1. As4La4OZn in P-43m, No. 215, +3% (001) biaxial strain, out-of-plane dimension fixed: PBEsol E(ε) − E(0) 21.92 meV atom⁻¹, avg. in-plane stress (+ = tension) 4.467 GPa
2. C4Hf2NbTa in C2/m, No. 12, -1.5% (001) biaxial strain: PET-OMat-S (machine-learned potential) E(ε) − E(0) 10.11 meV atom⁻¹, avg. in-plane stress (+ = tension) -9.326 GPa
3. B4Co2Mo in Immm, No. 71, +3% (010) biaxial strain: PBEsol (remark: doubtful) E(ε) − E(0) 26.58 meV atom⁻¹
4. cubic O3W, +0.8% (110) biaxial strain: WC E(ε) − E(0) 2.478 meV atom⁻¹, avg. in-plane stress (+ = tension) 3.599 GPa
5. BAs in P63/mmc, +3% uniaxial strain along [11-20]: LDA E(ε) − E(0) 15.27 meV atom⁻¹, uniaxial stress (tension positive) 9.106 GPa
6. PbSiSn2 in Pmm2, No. 25, -0.75% (001) biaxial strain: LDA E(ε) − E(0) 0.872 meV atom⁻¹, avg. in-plane stress (+ = tension) -0.632 GPa
7. BaO6SrTi2 in Fm-3m, No. 225, uniaxial ε_[001] = -3%, ε_⊥ = 0: CHGNet 0.3.0 (machine-learned potential) E(ε) − E(0) 10.68 meV atom⁻¹, uniaxial stress (tension positive) -9.428 GPa
8. AuCaLaSi3 in Amm2, No. 38, -2.25% (001) biaxial strain, out-of-plane dimension fixed: CHGNet 0.3.0 (machine-learned potential) E(ε) − E(0) 8.497 meV atom⁻¹, avg. in-plane stress (+ = tension) -2.928 GPa
9. Pb4Sn3S5Se2 in R3m, -3% biaxial strain in the (0001) plane, other dimensions held: PBE E(ε) − E(0) 18.80 meV atom⁻¹, avg. in-plane stress (+ = tension) -3.892 GPa
10. wurtzite CdS in P6_3mc, No. 186, +3% (0001) biaxial strain, out-of-plane dimension fixed: LDA E(ε) − E(0) 20.74 meV atom⁻¹, avg. in-plane stress (+ = tension) 4.419 GPa
11. BiGe2SbSe4Te in Cm, No. 8, -3.6% (100) biaxial strain: PBE (remark: doubtful) E(ε) − E(0) 20.09 meV atom⁻¹
12. FeLi2Te2 in P-4m2, No. 115, +1% (001) biaxial strain: SevenNet-l3i5 (machine-learned potential) (remark: not the ground state) E(ε) − E(0) 0.586 meV atom⁻¹, avg. in-plane stress (+ = tension) 0.368 GPa
13. S2W, nanosheet, uniaxial strain ε_yy = +1%, y in-plane and ⊥ shortest lattice vector: PBE E(ε) − E(0) 1.284 meV atom⁻¹, 2D uniaxial stress σ (positive in tension) 1.393 N/m
14. Ge4HfO16Si2Zr in C2/m, No. 12, -1.5% (001) biaxial strain: PBEsol E(ε) − E(0) 5.307 meV atom⁻¹, avg. in-plane stress (+ = tension) -5.537 GPa
15. CdS5Zn4 in I-4m2, No. 119, +1% (110) biaxial strain: PET-MAD-S 1.6 (machine-learned potential) E(ε) − E(0) 1.208 meV atom⁻¹, avg. in-plane stress (+ = tension) 0.849 GPa
16. rock-salt CHf, -3% (001) biaxial strain: PET-OMat-S (machine-learned potential) E(ε) − E(0) 43.09 meV atom⁻¹, avg. in-plane stress (+ = tension) -20.05 GPa
17. Mo2S3Se in R3m, No. 160, -1% (0001) biaxial strain: MACE-MPA-0+D3(BJ) (machine-learned potential) E(ε) − E(0) 3.822 meV atom⁻¹, avg. in-plane stress (+ = tension) -3.432 GPa
18. Co2GeLaSi in I4mm, No. 107, -2.25% (110) biaxial strain: MACE-MPA-0 (machine-learned potential) E(ε) − E(0) 12.30 meV atom⁻¹, avg. in-plane stress (+ = tension) -5.351 GPa
19. W2SSe3, sheet, +2% uniaxial strain in its plane, at right angles to a shortest lattice vector: Stillinger-Weber (force field) E(ε) − E(0) 4.667 meV atom⁻¹, 2D uniaxial stress σ (positive in tension) 2.423 N/m
20. As2Ga3P in P3m1, No. 156, [0001], [1-100] shear strain component = +2.25%: GFN1-xTB (tight binding) E(ε) − E(0) 1.025 meV atom⁻¹, tangential stress 0.620 GPa
21. HgZn7SeTe7 in Pm, +2% uniaxial strain along [001], other dimensions held: Stillinger-Weber (force field) E(ε) − E(0) 3.241 meV atom⁻¹, uniaxial stress (tension positive) 1.831 GPa
22. In4PAs3 in Pmm2, +2.4% biaxial strain in the (001) plane, other dimensions held: GFN1-xTB (tight binding) E(ε) − E(0) 11.14 meV atom⁻¹, avg. in-plane stress (+ = tension) 2.542 GPa
23. Al2CHf4N in P-3m1, No. 164, -0.8% (0001) biaxial strain: PET-OMat-S (machine-learned potential) E(ε) − E(0) 1.765 meV atom⁻¹, avg. in-plane stress (+ = tension) -2.223 GPa
24. Ge7Si in P3m1, No. 156, +2% (0001) biaxial strain: PET-MAD-S 1.6 (machine-learned potential) E(ε) − E(0) 8.012 meV atom⁻¹, avg. in-plane stress (+ = tension) 2.746 GPa
25. Sc3AlN4 in Cmmm, +2% uniaxial strain along [001], other dimensions held: CHGNet 0.3.0 (machine-learned potential) E(ε) − E(0) 3.800 meV atom⁻¹, uniaxial stress (tension positive) 5.700 GPa
26. Sb2Te3, nanosheet, -1.5% equibiaxial in-plane strain: CHGNet 0.3.0 (machine-learned potential) E(ε) − E(0) 0.880 meV atom⁻¹, mean in-plane 2D stress (positive = tensile) -0.356 N/m
27. Pb4S3Se in R-3m, No. 166, -3% (0001) biaxial strain: PBEsol E(ε) − E(0) 12.38 meV atom⁻¹, avg. in-plane stress (+ = tension) -2.540 GPa
28. tetradymite-type Sb2SeTe2 in R-3m, No. 166, +0.8% (0001) biaxial strain: vdW-DF-C09 E(ε) − E(0) 0.908 meV atom⁻¹, avg. in-plane stress (+ = tension) 0.594 GPa
29. GaIn7Se4Te4 in Pm, No. 6, ε_[100] = -2%, uniaxial: MACE-MPA-0+D3(BJ) (machine-learned potential) E(ε) − E(0) 1.802 meV atom⁻¹, uniaxial stress (tension positive) -0.898 GPa
30. MoO6W in P2_1, No. 4, ε_[010] = -0.75%, uniaxial: PBEsol E(ε) − E(0) 0.096 meV atom⁻¹, uniaxial stress (tension positive) -0.471 GPa
31. Cd4SSeTe2 in P3m1, +2% uniaxial strain along [0001], other dimensions held: PBEsol E(ε) − E(0) 2.401 meV atom⁻¹, uniaxial stress (tension positive) 1.457 GPa
32. CGe7 in P3m1, No. 156, +1.6% (0001) biaxial strain: r2SCAN E(ε) − E(0) 5.932 meV atom⁻¹, avg. in-plane stress (+ = tension) 2.997 GPa